Computed values

We ran ωB97M-V//r2SCAN+rVV10 on HF adsorbed on bare amorphous Al2O3 (coverage 0.90 per nm², reacted: split into F (on Al) and H (on O), 1 F-H bond opened) (remark: not checked against measurements; one small patch, and a learned potential made the glass; other products may be lower) and found that its reactive adsorption energy relative to the gas-phase molecule (negative = exothermic) is -2.55 eV.

We ran CCSD(T)//ωB97X-D3(BJ) on the insertion reaction IrCl3 + SiH2 → Ir(SiH2Cl)Cl2 in the gas phase (remark: the same calculation in ωB97M-V missed its lab check on transition metals' reaction enthalpies; a large T1 diagnostic; strong spin-orbit coupling is left out) and found that its enthalpy change from reactants to products at 298 K is -405.1 kJ/mol.

We ran r2SCAN+rVV10 on the reaction [C5H6O2]H* + Ru(EtCp)(dmpd) → [C5H6O2]Ru(EtCp)* + Hdmpd (Ru(EtCp)(dmpd) = (2,4-dimethylpentadienyl)(ethylcyclopentadienyl)ruthenium) at a full inhibitor layer of acetylacetone (enol) (bound by Hacac → C5H7O2* + ½ H2; 2.5 per nm²) on Ru (0001), bare (supercell area of 1.57 nm²) (remark: not checked against measurements) and found that its ΔE_rxn (separated reactants → adsorbed products) is -0.08 eV and its reaction energy from the separated reactants to the separated products is 0.73 eV.

We ran scalar-relativistic Hartree-Fock on an isolated pair of neutral B and Ir atoms (lowest electronic state found, classical scattering by the repulsive part of the potential, by centre-of-mass energy) (remark: not checked against measurements) and found that its σMT(E = 100 eV) is 2.53 Å², its σMT(E = 300 eV) is 1.50 Å², its σMT(E = 1000 eV) is 0.731 Å² and its σMT(E = 3000 eV) is 0.334 Å².

We ran r2SCAN on an O atom (neighbours Zn at 1.90 Å (which has 3 O), In at 2.19 Å (5 O), Zn at 2.22 Å (5 O), In at 2.25 Å (6 O); 3.28 Å from the defect) at an O vacancy (charge +1; the missing O was bonded to 2 In, 1 Ga and 1 Zn; nearest metals Zn at 1.8 Å, In at 2.0 Å, Ga at 2.1 Å, In at 3.1 Å and Ga at 3.6 Å) in non-crystalline InGaZnO4 formed by cooling at 3 kelvin per picosecond (remark: not checked against measurements; a learned potential made the glass; it may ionize in a larger cell; this form is never the stable one in HSE06) and found that its ¹⁷O Fermi contact term is -37.5 MHz, its ¹⁷O hyperfine principal value (smallest in magnitude) is -30.1 MHz, its principal ¹⁷O hyperfine coupling constant of intermediate magnitude is -30.3 MHz and its largest-magnitude principal component of the oxygen-17 hyperfine interaction is -52.0 MHz.

When the Si-O bond-breaking step for hydridosilsesquioxane (cluster model SiH2(OH)-OSiH3) reacting with the HF/H3O⁺ pair in water (3 extra explicit H2O, [preassociated etchant] = 1 M, associative mechanism) is calculated with ωB97M-V/SMD//B3LYP-D4 (remark: this method missed its lab check), the gas-phase electronic contribution to the activation free energy at 25 °C is -29.1 kJ/mol, the continuum solvation contribution to the Gibbs energy of activation at 25 °C is 19.3 kJ/mol, the zero-point energy contribution to the Gibbs free energy of activation at 25 °C is 12.1 kJ/mol, the thermal enthalpy contribution to the Gibbs free energy of activation at 25 °C is -2.5 kJ/mol and the ΔG‡ − ΔH‡ at 25 °C (entropic term, −TΔS‡) is 58.5 kJ/mol.

We ran scalar-relativistic LDA on a free pair of neutral argon and nickel atoms (lowest potential curve found, separated-atom asymptote set to zero) (remark: not checked against measurements) and found that its potential energy of interaction with the atoms 0.5 Å apart is 961.0 eV, its potential energy of interaction with the atoms 0.6 Å apart is 522.8 eV, its potential energy of interaction with the atoms 0.7 Å apart is 283.8 eV, its potential energy of interaction with the atoms 0.8 Å apart is 161.7 eV, its potential energy of interaction with the atoms 0.9 Å apart is 96.86 eV and its potential energy of interaction with the atoms 1 Å apart is 60.04 eV.

We ran HSE06 on r2SCAN geometries on an O atom (bonded to 3 Ga; 2.75 Å from the defect) at an O vacancy holding two H (charge +2; as one H on metal and a hydroxyl; the missing O was bonded to 2 Ga and 1 Zn; nearest metals Ga at 1.7 Å, Zn at 1.9 Å, Ga at 2.5 Å, Ga at 3.1 Å and In at 3.5 Å) in amorphous phase of In-Ga-Zn-O with 1:3:2 cation stoichiometry (remark: such values missed their lab check; a learned potential made the glass) and found that its ¹⁷O NMR quadrupolar coupling parameter C_Q is 5.78 MHz.

When a 4-atom Cu cluster on Si(100)-(2×1):Cl with one Cl on each dimer atom (unreacted with the surface) is calculated with PBEsol (remark: the same calculation in r2SCAN+rVV10 missed its lab check; an atom lies within the surface; rests on an intact structure that is metastable against reacting with the surface; the flat form isn't level), the energy of the heaped or upright form less the flat-lying form is -0.24 eV.

When the reaction O-H* + Ru(tmm)(CO)3 → O-Ru(CO)3(tmm·H)* (Ru(tmm)(CO)3 = tricarbonyl(trimethylenemethane)ruthenium) at a full inhibitor layer of bis(dimethylamino)dimethylsilane (bound by SiMe2(NMe2)2 + H* → SiC4H12N* + C2H7N; 1.9 per nm²) on disordered RuO2 layer on Ru(0001), with 3.8 OH per nm² (a model of ruthenium's native oxide) (1.57 nm² cell) is calculated with r2SCAN+rVV10 (remark: not checked against measurements; from a constrained structure, not a true saddle; one patch of a glass that a learned potential made; the true top may be higher), the energy of the transition state with respect to the separated reactants is 0.88 eV, the ΔE‡ (from the adsorbed state) is 1.54 eV and the change in transition-state energy on inhibition, inhibited minus uninhibited, most favourable site on each surface is 0.97 eV.

When Cl on O's site in a stack of monoclinic HfO2(001) between Ti3AlC(001) electrodes (in m-HfO2, 8.8 Å from the outermost atomic plane of the electrode at interface 1, coordinated by 3 Hf, 7.5×10¹³ cm⁻²) is calculated with LAK (remark: one site in one model; unstable Bader basins), the change in the electrode's Bader electron count caused by the defect is 0.12 and the net atomic charge of Cl from Bader analysis is -0.72 e.

When the removal of one surface atom as SiCl4(g) on Si0.5Ge0.5(100)-(2×1), each dimer atom carrying one H, after 4.9 HCl per nm² have adsorbed (cell area 1.23 nm²) is calculated with HSE06//r2SCAN+rVV10 (remark: not checked against measurements; a rebuilt layer, which a real surface needn't reach; an upper bound; one random arrangement of the alloy), the minimum removal energy over the sites sampled, any ligands coming from the surface is 1.00 eV.

We ran HSE06 on r2SCAN geometries on a Ga atom (bonded to 4 O; 3.09 Å from the defect) at an O vacancy holding one H (charge -1; as H on metal; the missing O was bonded to 3 In; nearest metals In at 1.6 Å, In at 2.1 Å, Ga at 3.1 Å, In at 3.5 Å and In at 3.6 Å) in amorphous indium-gallium oxide (1:1 In:Ga) (remark: such values missed their lab check; a learned potential made the glass; it may ionize in a larger cell; metals trap two of the electrons, and in HSE06 such forms are almost never as stable as charge +1) and found that its ⁷¹Ga C_Q is 19.8 MHz.

When a near-interface O vacancy with 2 N substituted for 2 O beside it, for amorphous Al2O3 on amorphous InGaZnO4 (1.2 Å into the a-Al2O3 from interface 1) is calculated with HSE06 (remark: one site in one model), the total spin magnetization in charge state +2 is 2 μB and the largest local magnetic moment by Hirshfeld analysis, on N, charge state +2 is 0.81 μB.

We ran PBE0-D3(BJ)//ωB97X-D3(BJ) on the product complex for the gas-phase ligand-exchange reaction WO2Cl2 + AlI3 → WO2ClI + AlClI2 (S = 0) (remark: not checked against measurements) and found that its enthalpy relative to the separated reactants at 298 K is -114.7 kJ/mol.

When the reaction SiH2I2* → SiHI2* + H* on Si-terminated NiSi2(111) is calculated with RPBE//rev-vdW-DF2 (remark: the reactant is unbound in this method, so this means little), the activation energy from the adsorbed reactant is 0.76 eV.